Calculated properties

When splitting of chemisorbed CH3CH2CH2CH into adsorbed CH3CH2CH2C and a hydrogen adatom on Al-terminated RuAl(100) is calculated with RPBE//rev-vdW-DF2 (remark: not checked against measurements), the reaction energy at infinite separation of the adsorbed species is 0.88 eV.
We ran r²SCAN+rVV10//rev-vdW-DF2 on the reaction AlH(Cp)* → AlH* + (Cp)* on Al-terminated Al3Ti(110) (remark: this method puts whole depositions too far uphill) and found that its reaction energy at infinite separation of the adsorbed species is 0.48 eV.
We ran RPBE//rev-vdW-DF2 on the reaction Pt(CH3)2(cod)* → Pt(CH3)(cod)* + CH3* on Si-terminated PtSi(011) (axes b < a < c) (cod: 1,5-cyclooctadiene) (remark: this method puts whole depositions too far uphill) and found that its reaction energy at infinite separation of the adsorbed species is -1.61 eV.
We ran optB88-vdW//rev-vdW-DF2 on the reaction PF2* → PF* + F* on Co/Si-terminated CoSi(100) (remark: not checked against measurements) and found that its reaction energy at infinite separation of the adsorbed species is -0.45 eV.
When the decomposition of adsorbed Ta(CH3CH(CH2)CH3)(CH3)3Cl into adsorbed Ta(CH3)3Cl and adsorbed CH3CH(CH2)CH3 on the Al-terminated (110) surface of Al3Ta is calculated with rev-vdW-DF2 (remark: this method puts whole depositions too far uphill), the reaction energy at infinite separation of the adsorbed species is -1.13 eV.
When the reaction Ru(cymene)(chd) → Ru(cymene)* + chd (Ru(cymene)(chd) = (1,3-cyclohexadiene)(p-cymene)ruthenium) on amorphous HfO2 with 6.7 OH/nm² (1.19 nm² cell) is calculated with rev-vdW-DF2//r²SCAN+rVV10 (remark: not checked against measurements; one patch of a glass that a learned potential made), the energy of the adsorbed products relative to the separated reactants is 1.64 eV, the reaction energy including product desorption, relative to the separated reactants is 2.08 eV, the annealed-surface reaction energy, separated reactants to separated products is 1.62 eV and the by-product desorption energy is 0.44 eV.
We ran RPBE//r²SCAN+rVV10 on the reaction MoO2Cl* → MoO2* + Cl* (further dissociation; following MoO2Cl2 → MoO2Cl* + Cl*; the grafted Mo is bonded to one N and one Ti of the surface) on bare TiN(100) facet (1.16 nm² cell) (remark: not checked against measurements) and found that its reaction energy for forming the product at the most favorable site found is 0.38 eV.
We ran PBE0-D3(BJ) on r²SCAN+rVV10 geometries on the reaction Si-N + H2O → Si-OH + H-N of one molecule with one Si-N bond in silicon-rich hydrogenated amorphous silicon nitride (SiN:H) with 13% H (modelled as Si52N56H16) (at one 1.78 Å bond picked for a low transition state, with the attacked Si bonded to 3 N and 1 Si, and the leaving N to 3 Si at angles of 103° and 113° to the bond) (remark: the same calculation in r2SCAN+rVV10 missed its lab check on reaction energies; the glass is a bond-switching model) and found that its reaction energy relative to the gas-phase molecule and the pristine glass (negative = exothermic) is -0.93 eV.